First-principles data

Formula	Space group	Case	Theory	Remark	Result
MgCl2(10-14) facet	-	reaction MgBr* + Cl* → Mg vacancy + MgClBr(g) at a top Mg atom (originally bonded to 5 Cl), 1.56 nm² cell	RPBE//r²SCAN+rVV10	not checked against measurements	ΔE_des of the etch product 1.84 eV
Ge dangling bond back-bonded to three Ge atoms near the GeO2/Ge(001) interface	-	0.8 Å into the Ge from interface 1	HSE06	one site in one model; this method failed its lab check on Si and SiC	defect effective U parameter centered on charge state 0 0.45 eV
CuAl2	I4/mcm	Sb on Al's site	r²SCAN	-	relaxation volume in a 192-site supercell 10.5 Å³; shortest defect–Cu distance 2.64 Å; Sb defect-atom offset from the site center, Δr 0.13 Å
loss of one Cl atom from adsorbed HfCl2 to the Hf/N-terminated HfN(100) surface, leaving HfCl* and Cl*	-	-	harmonic transition-state theory on optB88-vdW//rev-vdW-DF2	the same calculation in rev-vdW-DF2 missed its lab check on barriers; the program warned about an electronic state	base-10 logarithm of the per-site reverse rate constant in s⁻¹ at 300 °C and unit coverages 9.3
monoclinic HfO2(-111) hydroxylated to 2.3 bridged and 2.3 terminal OH groups/nm²	-	surface Hf atom (bonded to 6 O, and to O of the adsorbate; 1.8 Å below the adsorbate-free surface's top heavy atom) beside intact adsorbed tBuCOOH, coverage 0.76 per nm²	r²SCAN ΔSCF on r²SCAN+rVV10 geometries	its lab check passed, but had no case like this; its calibration, in a metal, may not carry over; at best metastable, as a reacted form is lower; less sure for a transition metal in a compound	Hf 4f7/2 BE (vs. E_vac of the adsorbate-free surface, one-point calibration to experiment) 21.54 eV
the aqueous cleavage of the Si-O bond of Si(OH)3-OSiH3 (a cluster model of SiO2) by HF with H3PO4	-	3 further explicit waters, etchant at 1 mol/L, its parts already together, associative path	ωB97M-V/SMD//B3LYP-D4	this method missed its lab check; the change with temperature is unreliable	maximum Gibbs energy rise from the reactants or any minimum to a later transition state at 80 °C 64.3 kJ mol⁻¹; log10 of the pseudo-first-order Eyring rate constant per bond in s⁻¹ at 80 °C and 1 mol/L preassociated etchant 3.4; maximum Gibbs energy rise from the reactants or any minimum to a later transition state at 160 °C 82.2 kJ mol⁻¹; log10 of the pseudo-first-order Eyring rate constant per bond in s⁻¹ at 160 °C and 1 mol/L preassociated etchant 3.0
GaN (gallium nitride)	-	cobalt substitutional on gallium (Co_Ga), charge -1, spin 3/2, about C3v symmetry, nucleus: Ga with 4 N at 1.92 to 1.96 Å, 3.16 Å from the atom with the most spin, mean of 3 alike	HSE06	the isotropic part lacks core polarization	smallest-magnitude principal value of the ⁶⁹Ga hyperfine tensor 0.97 MHz; ⁶⁹Ga A-tensor eigenvalue of intermediate magnitude 1.86 MHz; principal value of A(⁶⁹Ga) with the greatest magnitude 2.85 MHz
pristine (10-10) facet of hexagonal wurtzite ZnO	-	etch step *Zn + *OH + HF(g) → *Zn-F + H2O(g) (HF turning OH into H2O; once the site has reacted with 1 HF), 1.34 nm² cell	r²SCAN+rVV10	-	dipole moment change Δμz per cell (z pointing out of the surface, after minus before the step, any volatile product removed) 0.00 e Å
the gas-phase dissociative electron attachment e⁻ + SiH3(CH2Ph) → SiH2(CH2Ph) + H⁻	-	-	ωB97M-V//ωB97X-D3(BJ)	not checked against measurements	thermochemical threshold at 0 K 3.18 eV
amorphous indium zinc oxide (In:Zn = 1:1 in atomic ratio) with interstitial hydrogen	-	mean over samples	HSE06 (relaxed in HSE06) + transition-state theory with r²SCAN prefactors	a learned potential made the glass; the activation energy is too high, to judge by measurements	Arrhenius Ea of defect diffusivity D, charge +1, 100–400 °C 1.16 eV
4H-silicon carbide	-	molybdenum substitutional on carbon (Mo_C), 4H polytype, hexagonal (h) C site, neutral, Mo relaxed off the site, like an interstitial beside a vacancy, 1e20 defects/cm³, averaged over directions	r²SCAN + T-matrix and Boltzmann transport	this method missed its lab check	relative decrease in lattice thermal conductivity κL at room temperature 68 %; defect-induced thermal resistivity at room temperature 5.0 m K/kW
gas-phase ion-pair formation e⁻ + HfCpH2 → HfCpH⁺ + H⁻ + e⁻	-	-	r²SCAN-D4//ωB97X-D3(BJ)	not checked against measurements	thermochemical threshold at 0 K 8.60 eV
gas-phase dissociative electron attachment e⁻ + As(OMe)3 → As(OMe)2⁻ + OCH3	-	-	CCSD(T)//ωB97X-D3(BJ)	not checked against measurements	thermochemical threshold at 0 K 2.45 eV
H loss from adsorbed SiH4 to give SiH3* and H* on the Ni/Si termination of NiSi(111) in the presence of preadsorbed Si (2.6 atoms nm⁻²)	-	1.16 nm² cell	optB88-vdW//rev-vdW-DF2	the same calculation in rev-vdW-DF2 missed its lab check on clean surfaces' barriers	Ea from the adsorbed reactant 0.39 eV; reverse reaction barrier with respect to separately adsorbed products 1.09 eV; apparent activation barrier, referenced to the gas-phase reactant 0.10 eV
the gas-phase reaction BH2(NH2) → BH(NH2) + H	-	-	CCSD(T)//PBE0-D3(BJ)	not checked against measurements	bond dissociation enthalpy (BDE) at 298 K 443.3 kJ mol⁻¹
Ir (iridium)	Fm-3m	freestanding 1.68-nm-diameter nanowire oriented along the [100] direction, 60 atoms per repeat, 300 K, current along the wire, by projection on atomic spheres	r²SCAN	the k-mesh may miscount a channel	fraction of the ballistic conductance carried by undercoordinated atoms 53.0 %